DFT results

With rVV10, we obtain for trigonal CdSb₄Te₇ (space group P-3m1, #164) (in the unit cell of GeSb₄Te₇) a mean nearest-neighbour distance of 3.071 Å and a mean bond length between the Cd site and its 6 nearest neighbours of 3.061 Å.

Calculations on C15 Bi₂Rb (in the unit cell of CsBi₂) with r2SCAN yield a mean nearest-neighbour distance of 3.660 Å and a mean bond length between the Rb site and its 16 nearest neighbours of 4.104 Å.

With PBEsol, we obtain for a sheet of Hf2VS6 a mean nearest-neighbour distance of 2.443 Å, a distance between the outermost atomic planes of 2.986 Å, a lattice parameter a of 3.475 Å, a unit cell dimension b of 18.05 Å and a mean bond length between the V site and its 6 nearest neighbours of 2.394 Å.

Calculations on trigonal Al₇Co₂Cu₄Ni₂ (space group P3m1, #156) (biaxially strained by -3.6% in the (0001) plane, cell otherwise fixed) with PBE yield a mean nearest-neighbour distance of 2.394 Å, a shortest Al–neighbor distance in the first coordination shell of 2.380 Å and a longest Al bond length in the first coordination shell of 2.905 Å.

Calculations on GeSi2 (space group C2/m) (-4.5% biaxial strain in the (001) plane, other dimensions held) with PBEsol yield a mean nearest-neighbour distance of 2.298 Å, a shortest Ge–neighbor distance in the first coordination shell of 2.322 Å and a longest Ge bond length in the first coordination shell of 2.355 Å.

Calculations on orthorhombic MoW (space group Cmmm, #65) (biaxially strained by +2% in the (010) plane, cell otherwise fixed) with PBE yield a mean nearest-neighbour distance of 2.768 Å, a shortest W–neighbor distance in the first coordination shell of 2.768 Å and a longest W bond length in the first coordination shell of 2.804 Å.

Calculations on Lu2FeCoC2 (space group Pmmm) (+2.4% biaxial strain in the (100) plane, other dimensions held) with PBEsol yield a mean nearest-neighbour distance of 2.018 Å, a shortest Fe–neighbor distance in the first coordination shell of 1.845 Å and a longest Fe bond length in the first coordination shell of 1.845 Å.

With PBEsol, we obtain for L12 NbRu₃ (biaxially strained by -2.4% in the (001) plane, cell otherwise fixed) a mean nearest-neighbour distance of 2.657 Å, a shortest Nb–neighbor distance in the first coordination shell of 2.657 Å and a longest Nb bond length in the first coordination shell of 2.690 Å.

Calculations on tetragonal CrMo₂O₁₂Te (space group I4mm, #107) (in the unit cell of WTeMo₂O₁₂) with PBE (remark: doubtful) yield a mean nearest-neighbour distance of 1.814 Å and a mean bond length between the Cr site and its 6 nearest neighbours of 1.869 Å.

With PBE, we obtain for tetragonal Co₂NiSi₆ (space group I4/mmm, #139) (+2% axial strain along [110] at fixed cross-section) a mean nearest-neighbour distance of 2.329 Å, a shortest Si–neighbor distance in the first coordination shell of 2.316 Å and a longest Si bond length in the first coordination shell of 2.361 Å.

With PBEsol, we obtain for hexagonal Mo₇N₈W (space group P-6m2, #187) (+1% axial strain along [0001] at fixed cross-section) a mean nearest-neighbour distance of 2.150 Å, a shortest N–neighbor distance in the first coordination shell of 2.125 Å and a longest N bond length in the first coordination shell of 2.242 Å.

With PBEsol, we obtain for rhombohedral GaIn₃N₇Sc₃ (space group R3m, #160) (biaxially strained by +2.25% in the (0001) plane, cell otherwise fixed) a mean nearest-neighbour distance of 2.276 Å, a shortest Ga–neighbor distance in the first coordination shell of 2.218 Å and a longest Ga bond length in the first coordination shell of 2.222 Å.